GGA-PBEsol gives Cu a lattice constant a of 3.568 Å, a density of 9.291 g/cm³, a mean distance to the nearest neighbour of 2.523 Å and a mean distance from Cu to its 12 nearest neighbours of 2.523 Å. Experimentally, it has a = 3.615 Å (polycrystal, electropolished, commercial-purity copper M1, X-ray diffraction) and a density of 8.96 g/cm³ (fc cubic, 293 K).